Q: What does r2SCAN+SOC give for RbPaOBr4 (space group C2/m)?
A: The spin-splitting energy ΔE (VB) is 0.00 meV, the coefficient α of the SOC-induced valence-band spin splitting is 0.00 eV Å, the CB spin splitting is 0.00 meV and the CB spin-splitting coefficient α is 0.00 eV Å.

Task: estimate the r2SCAN+SOC result for Hf2ON2 (space group P1).
Answer: spin-splitting energy ΔE (VB) 39 meV and CB spin splitting 0.00 meV

Task: estimate the r2SCAN+SOC result for Cs6SrBr8 (space group R-3).
Answer: spin-splitting energy ΔE (VB) 0.00 meV, coefficient α of the SOC-induced valence-band spin splitting 0.00 eV Å, CB spin splitting 0.00 meV and CB spin-splitting coefficient α 0.00 eV Å

Q: What does r2SCAN+SOC give for KPb2InBr6 (space group R3)?
A: The spin-splitting energy ΔE (VB) is 0.00 meV, the coefficient α of the SOC-induced valence-band spin splitting is 0.06 eV Å, the CB spin splitting is 250 meV and the CB spin-splitting coefficient α is 1.6 eV Å.

Q: What does r2SCAN+SOC give for RbK2AlSb2 (space group Ibam)?
A: The spin-splitting energy ΔE (VB) is 0.00 meV, the coefficient α of the SOC-induced valence-band spin splitting is 0.00 eV Å, the CB spin splitting is 0.00 meV and the CB spin-splitting coefficient α is 0.00 eV Å.

Task: estimate the r2SCAN+SOC result for Cs3Na2CuAs2 (space group P63/mmc).
Answer: spin-splitting energy ΔE (VB) 0.00 meV, coefficient α of the SOC-induced valence-band spin splitting 0.00 eV Å, CB spin splitting 0.00 meV and CB spin-splitting coefficient α 0.00 eV Å

Q: What does r2SCAN+SOC give for C20H22F4O6S2 (space group C2)?
A: The spin-splitting energy ΔE (VB) is 0.00 meV and the CB spin splitting is 0.00 meV.

Task: estimate the r2SCAN+SOC result for LiCaRhH6 (space group F-43m).
Answer: spin-splitting energy ΔE (VB) 0.00 meV and CB spin splitting 0.00 meV